Calculated properties

ωB97M(2) with measured sublimation enthalpies predicts that the reaction Mo((CH3)3CN)2Cl2(g) + CH3CH2OH(g) → Mo(s) + 2 CH3C(CH3)NH(g) + CH3CHO(g) + C2H4(g) + 2 HCl(g) (remark: the same calculation in ωB97M-V missed its lab check) has a ΔH(298 K) of reaction of 3.36 eV.
PBEsol + Landauer transport predicts that Cl at the (11-21)[1-100] symmetric tilt grain boundary in hcp Ru (substituting for Ru, 2.39 solute atoms per nm²) (remark: the same calculation in r2SCAN missed its lab check on pure metals' clean boundaries) has a solute-induced increase in specific grain boundary resistance of 0.173 fΩ m², a specific resistance of 0.571 fΩ m², a mean probability of electron backscattering at the interface of 47.1 % and a G/A (Landauer) of 0.8253 ×10¹⁵ S/m².